According to AM05, tetragonal Mg2SeS in P4/mmm, #123 (remark: doubtful: it includes the strain energy of another functional's geometry) has an energy of mixing ΔE_mix (reference states: MgSe and MgS, both in space group Fm-3m) of 21.27 meV atom⁻¹.